## Al2GaP2As (Imm2)
r2SCAN results
volume per atom: 21.2 Å³ per atom